Formula & Symmetry & System & Theory & Remark & Result \\
\hline
Ca$_3$Ir$_4$Si$_4$ & I-43m & - & DFT-r2SCAN & - & B$_0$ 145 GPa \\
CaZnSi$_2$O$_6$ clinopyroxene & - & - & DFT-r2SCAN & - & phonon thermal conductivity κ$_{ph}$ in the direction where it is highest, from the Boltzmann equation with r2SCAN at room temperature 7.77 W/(m K) \\
TiSnO$_4$ & P-42$_1$m & temperature: 300, grain: 20 & DFT-r2SCAN & - & lattice thermal conductivity along the c axis at room temperature (BTE, r2SCAN) 7.38 W/(m K) \\
Bi$_4$O$_7$ & P-1 & - & G₀W₀@r2SCAN & - & calculated E$_g$^dir (G0W0, no excitonic effects) 2.50 eV \\
TlSn$_2$Se$_3$ & P-3m1 & - & r2SCAN+rVV10 & - & formation energy per atom -0.45 eV per atom \\
HfZrO & Pmn2$_1$ & - & isotropic Eliashberg theory in r2SCAN & - & T$_c$ (isotropic Migdal–Eliashberg) 0.0 K \\
Pd$_5$TlP & P4/mmm & (001) surface plane & DFT-r2SCAN & - & specific surface energy 1.17 J/m2 \\
Sr2CaWO6 & P21/c & - & DFT-r2SCAN & - & aa component of the lattice thermal conductivity tensor at room temperature (BTE with r2SCAN force constants) 2.68 W/(m K); lattice thermal conductivity along the b axis at room temperature (BTE, r2SCAN) 2.48 W/(m K); lattice thermal conductivity along the c axis at room temperature (BTE, r2SCAN) 2.76 W/(m K); Λ$_{50}$ at room temperature (phonon BTE, r2SCAN) 28.0 nm; isotopically pure average lattice thermal conductivity at room temperature (r2SCAN, BTE) 2.70 W/(m K); Γ$_{4ph}$/Γ$_{total}$ of heat-carrying phonons at room temperature (r2SCAN, BTE) 10.7 % \\
L21 Ni$_2$MnSb & - & j: 1.2, double counting: fixed, bands: r2scan, kelvin: 600 & r2SCAN+DMFT at 600 K with J = 1.2 eV and a fixed double counting, paramagnetic, with an assumed rate for phonons & sensitive to the assumed scattering & thermopower S (DMFT, PM phase, 600 K) 17.8 μV/K \\
YPd$_7$Cu$_5$ & Imm2 & - & DFT-r2SCAN & - & B$_0$ 160 GPa \\
BaLaRh$_4$ & F-43m & (100) surface plane & DFT-r2SCAN & - & vacuum work function 2.36 eV \\
zirconium tritelluride & P2$_1$/m & - & rev-vdW-DF2 & - & formation energy per atom -0.72 eV per atom \\